Simulation summary

Task: estimate the RPBE on r2SCAN geometries result for Hf on Al's site in V2AlC in P63/mmc (remark: not checked against measurements).
Answer: solution energy (against bulk Hf and bulk Al) 0.93 eV

Q: What does RPBE on rescaled r2SCAN geometries give for a P_i center in Ta in Im-3m (energetically favored site, phosphorus surrounded by 6 Ta, supplied by PH3 decomposition giving off H2) (remark: not checked against measurements)?
A: The solution energy (without zero-point energy) is 0.45 eV and the solution energy (with zero-point energy from r2SCAN) is 0.31 eV.

Q: What does r2SCAN+rVV10 give for one H2O molecule in a-MgSiO3 (most favorable site in one cell, center to nearest glass atom 2.52 Å before insertion, shortest contact after insertion 1.73 Å for H–O) (remark: not checked against measurements; a learned potential made the glass; for the intact gas, which may also react with the glass)?
A: The solution energy (from the free gas, negative if bound) is -1.45 eV and the zero-point correction to the solution energy is 0.13 eV.

Q: What does HSE06 on r2SCAN geometries give for an W atom dissolved interstitially in amorphous Si3N4 (charge state q = 0, lowest-energy site per supercell, averaged over supercells) (remark: not checked against measurements; a learned potential made the glass; the guest binds to a flaw of the glass in some cells; the glass settled further in some cells)?
A: The solution energy (against a free W atom) is -4.50 eV.

Task: estimate the r2SCAN+rVV10 on r2SCAN geometries result for an K atom dissolved interstitially in amorphous Ta3N5 (q = +1 e, Fermi level in mid-gap, arithmetic mean over the global-minimum sites of the cells) (remark: not checked against measurements; a learned potential made the glass; the glass settled further in some cells).
Answer: solution energy (against bulk K) -2.46 eV and solution energy (against a free K atom) -3.37 eV

Q: What does DFT-r2SCAN give for an Ir atom dissolved interstitially in amorphous Zr2Al2O7 (q = +1 e, Fermi level in mid-gap, arithmetic mean over the global-minimum sites of the cells) (remark: not checked against measurements; a learned potential made the glass)?
A: The solution energy (against bulk Ir) is 2.93 eV and the solution energy (against a free Ir atom) is -4.17 eV.

Q: What does HSE06 on r2SCAN geometries give for an Ir atom dissolved interstitially in amorphous TiSi2O6 (q = +1 e, Fermi level in mid-gap, arithmetic mean over the global-minimum sites of the cells) (remark: not checked against measurements; a learned potential made the glass)?
A: The solution energy (against a free Ir atom) is -3.55 eV.

Task: estimate the DFT-r2SCAN result for a Cd_B center in TiB2 in P6/mmm (remark: not checked against measurements; may not be converged with the cell's size).
Answer: solution energy (against bulk Cd and bulk B) 8.38 eV